Computed values

compound & system & functional & remark & result \\
\hline
antipolar orthorhombic (Pbca) HfO2 with Mn on 9.38% of the cation sites and compensating vacancies on 4.69% of the O sites & stress-free, one quasi-random Hf29Mn3O61 cell & DFT (PBEsol) & not checked against measurements; the polar phase is strongly distorted & relative energy (polar Pca2_1 phase = 0) -8.8 meV per formula unit \\
CH2CHCCH* on Ru(10-15) & - & rev-vdW-DF2 & - & shortest interfacial C–Ru bond, adsorbate C to surface Ru 2.10 Å; length of the longest C-H bond within the adsorbed species 1.11 Å; largest C-C bond length inside the adsorbate 1.45 Å \\
RuH2(PF3)4(a) + H(a) → RuH(PF3)4(a) + H2(a) on CsCl-type RuSi(110) (Ru/Si-terminated) & - & RPBE//rev-vdW-DF2 & this method puts whole depositions too far uphill & reaction energy relative to isolated adsorbed species, without coadsorbate interactions -0.01 eV \\
reaction Ni(iPr-amd)* + H* → Ni* + HiPr-amd* on Si-terminated NiSi2(111) & HiPr-amd: N,N'-diisopropylacetamidine, iPr-amd: N,N'-diisopropylacetamidinate & rev-vdW-DF2 & a much lower path may exist & dTS(Ni-N), breaking bond 2.13 Å; forming N-H bond distance at the TS 1.45 Å; abs(ν_imag) at the TS, rigid slab 969 cm^-1; q_ads(TS), net Bader charge -0.82 e; zero-point vibrational energy correction to the forward reaction barrier -0.11 eV \\